Computed values

TiTaAl4 in Imma (+1.6% biaxial strain in the (100) plane) was studied in PBEsol, where its first-shell Ta bond distance (max.) equals 3.102 Å and its ε_⊥ (normal to the (100) plane) equals -1.208 %.